Q: What does r²SCAN give for an In atom (bonded to 5 O; 3.82 Å from the defect) at interstitial H (charge -1; as H on metal; nearest metals Zn at 1.7 Å, Zn at 1.7 Å, Zn at 2.6 Å, Zn at 2.8 Å and Zn at 3.3 Å) in InGaZnO$_{4}$ in the amorphous state (remark: not checked against measurements; a learned potential made the glass; usually not the lowest form at this charge; includes a lasting rearrangement of the glass; without the cell's charged background, about 0.2 eV higher per unit of positive charge; with the core hole its sign may differ)?
A: The ΔE$_{B}$(In 1s, initial state) with respect to the pristine-film In average is -0.05 eV and the initial-state contribution to the In 1s binding energy shift, referenced to the same atom with no defect present is 0.12 eV.